Simulation summary

At the DFT (PBEsol) level, the Zr-Nb-Mn compound ZrNbMn₂ [No. 123] shows a net spin moment of 0.1 μB/atom. At the DFT (PBEsol) level, PuRh3 [Pm-3m] shows a D(E) averaged from about 0.2 eV below to about 0.2 eV above E_F of 4.258 states/eV per atom and an avg. Fermi velocity v_F of 1.042 10⁵ m/s. At the mBEEF level, rock-salt InAs [Fm-3m] shows a D(E) averaged from about 0.4 eV below to about 0.4 eV above E_F of 0.547 states/eV per atom. At the PBE0 level, baddeleyite-type TaNO shows a calculated maximum gap around the Fermi energy of 3.815 eV and a calculated energy gap between occupied and unoccupied states of 3.815 eV. Experimentally, it has a band gap of 2.4 eV (powder, metal-loaded photocatalyst). At the hybrid DFT (HSE06) level, a neutral Se vacancy (site 3 of 3) in a sheet of Zr2Se3Te (24-atom cell, from the pure elements) (remark: doubtful: it includes the strain energy of another functional's geometry) shows a ΔE_f of 3.1 eV. At the hybrid DFT (HSE06) level, the zirconium platinum silicide Zr₃Pt₄Si₄ [No. 12] shows a D(E) averaged from about 0.4 eV below to about 0.4 eV above E_F of 0.223 states/eV per atom. According to rVV10, a two-dimensional crystal of ordered Hf₀.₂Zr₀.₈Se₂ [No. 12] (1L) (remark: doubtful) has an electron effective mass m* of 0.38 m_e. At the DFT-LDA level, neutral Sc on the Bi site (ScBi) in a sheet of scandium bismuth telluride ScBiTe₃ (vs. pure elements, 35 atoms/cell) (remark: doubtful: it includes the strain energy of another functional's geometry) shows a ΔE_f of -2.5 eV. According to r²SCAN+rVV10, the Hf-Zn-Al compound Hf₅Zn₂Al [No. 69] has an average volume per atom of 19 Å³ per atom. At the BEEF-vdW level, Sr5As3 [P63/mcm] shows a D(E) averaged from about 0.4 eV below to about 0.4 eV above E_F of 0.260 states/eV per atom. According to HSE12s, CsKNaP [P-3m1] has a calculated E_g of 0.9 eV. At the rVV10 level, a Ti dopant on a Nb site (TiNb) (site 3 of 3) in NbSe₂ (niobium(IV) selenide) [No. 187] (substituted fraction x = 1/12) (remark: doubtful: the cells may be in different spin or electronic states, so their differences needn't come from the stated change) shows a total magnetization of the cell of 5.413 μB. According to v2-sregTM, Au substituting for Hg in ThHg3 [P63/mmc] (1 in 18) has a D(E) averaged from about 0.4 eV below to about 0.4 eV above E_F of 0.620 states/eV per atom. According to PBEsol+SOC, the (110) surface of Co-Pt compound CoPt₂ [No. 141] (4.0 Å thick) has a specific surface energy of 2.4 J/m². At the r²SCAN+SOC level, a N dopant on a C site (NC) in LaPt₂B₂C (lanthanum platinum borocarbide) [No. 139] (substituted fraction x = 1/5) (remark: doubtful: it includes the strain energy of another functional's geometry) shows a ΔE_sub of -1.8 eV. According to GAM, a (100) film of Cu5Zn2Al (about 7 Å thick ({110} on the underlying tetragonal axes), with In for the outermost Al) (remark: doubtful) has a D(E) averaged from about 0.2 eV below to about 0.2 eV above E_F of 0.355 states/eV per atom.